Task: estimate the transition-state theory on HSE06//r²SCAN+rVV10 with r²SCAN+rVV10's prefactor result for a single In adatom on Si(100)-(2×1):H (1 H per Si dimer atom) (remark: the same calculation in r2SCAN+rVV10 missed its lab check on barriers; may depend on the cell and k-mesh).
Answer: rate per path of hopping in the second easiest direction (25 °C) 2e+07 s⁻¹, rate per path of hopping in the second easiest direction (100 °C) 1.6e+08 s⁻¹, rate per path of hopping in the second easiest direction (250 °C) 1.8e+09 s⁻¹ and rate per path of hopping in the second easiest direction (400 °C) 6.7e+09 s⁻¹

Task: estimate the DFT-PBEsol result for the band of the bend of CH bonded to two C and Ir (mixed with the rock of CH2 bonded to two C; the 7th highest in wavenumber of 8 such; one mode per cell) at the reacting site after the step O-H* + Ir(EtCp)(cod) → O-Ir(cod)* + EtCpH (cod = 1,5-cyclooctadiene) on α-cristobalite SiO2(101) with 4.9 single silanols per nm² (1.6 nm² cell) (remark: not checked against measurements; another conformer than in r2SCAN+rVV10; the product may have lower forms).
Answer: infrared intensity (per cell, field normal to the surface) 1.9 km/mol

Task: estimate the r²SCAN+rVV10 result for wurtzite AlN with Mg on 25% of the cation sites and Zr on 25% of the cation sites, with the dopants filling whole columns along c (stress-free, Al24Mg12Zr12N48 cell, uniform polarization reversal through the layered hexagonal structure) (remark: this method missed its lab check; real films switch at far lower fields).
Answer: intrinsic coercive field from the path's steepest slope (forward) 10.9 MV/cm and intrinsic coercive field from the path's steepest slope (backward) 11.0 MV/cm

Q: What does ωB97M-V/C-PCM//B3LYP-D4 give for Si-Si scission by HF2⁻(aq) (Si model cluster: SiF3-SiH2F) (3 additional explicit H₂O, etchant at 1 mol L⁻¹, associative reaction path) (remark: this method missed its lab check)?
A: The Gibbs energy barrier at 25 °C (largest rise from the reactants or any minimum reached first) is 60.2 kJ/mol and the log10 of the Eyring rate per bond in s⁻¹ (25 °C, 1 mol/L of etchant) is 2.3.